DFT results

## IrMoZrHf (#216)
TASK results
D(E) averaged from about 0.2 eV below to about 0.2 eV above EF: 0.770 states/eV per atom
avg. Fermi velocity vF: 4.282 10⁵ m/s